Computed values

compound	space group	system	theory	result
YAuBi₂	P4/mmm, tetragonal	point defect Pb_Bi, substitution level 1/16	r²SCAN	density of states within about 0.4 eV of the Fermi level 0.456 states/eV per atom
YNb₂Ru₃	P4/mmm, tetragonal	point defect Nbᵢ⁰, simulation box of 24 atoms	r2SCAN+D3(BJ)	density of states within about 0.4 eV of the Fermi level 0.735 states/eV per atom
Ba2Rh3IrSn4	P-4m2	Sb substituting for Sn (site 2 of 3), 1 in 16	PBEsol	density of states within about 0.4 eV of the Fermi level 0.613 states/eV per atom
Rh₂Co₅	R3̄m, rhombohedral	point defect Ir_Co (site 1 of 3), 20% Ir-doped	MVS	density of states within about 0.4 eV of the Fermi level 1.064 states/eV per atom; spin polarisation near the Fermi level -46.18 %; net spin moment of the cell 9.066 μB; largest spin moment on one atom 2.007 μB
ScAuIn5	P4/mmm	neutral In vacancy (12-fold site), 28-atom cell	r²SCAN	density of states within about 0.4 eV of the Fermi level 0.396 states/eV per atom
Ta₂Nb₄As₃P₃	Imm2, orthorhombic	point defect V_Ta⁰ (next to 2 As and 4 P), simulation box of 48 atoms	PBEsol	density of states within about 0.4 eV of the Fermi level 0.394 states/eV per atom
Sc₃SiS₂	Immm, orthorhombic	point defect Sᵢ⁰, simulation box of 30 atoms	WC	density of states within about 0.4 eV of the Fermi level 0.362 states/eV per atom
LaY₃Ga₄	P4/mmm, tetragonal	point defect Pb_Ga, substitution level 1/16	LDA	density of states within about 0.4 eV of the Fermi level 0.560 states/eV per atom